First-principles data

| formula | symmetry | system | theory | result |
|---|---|---|---|---|
| BaMnN3 | Cmcm, No. 63 | (100) facet, 4.2 Å thick film | r2SCAN meta-GGA | DOS within ~0.2 eV of EF 0.351 states/eV per atom |
| Ni8Sb | I4/mmm, No. 139 | (110) facet, 10.6 Å thick film | r2SCAN meta-GGA | DOS within ~0.2 eV of EF 1.209 states/eV per atom; spin polarisation in the vicinity of the Fermi level -65.76 %; maximum site-projected spin moment 0.546 μ_B |
| La3RhSe2 | - | (001) surface slab, ~9 Å thick, indexed on the ordered crystal's axes | WC | DOS within ~0.2 eV of EF 0.805 states/eV per atom |
| LaRhAgGa2 | P4/nmm, No. 129 | (100) facet, 6.5 Å thick film | DFT (PBEsol) | DOS within ~0.2 eV of EF 0.606 states/eV per atom |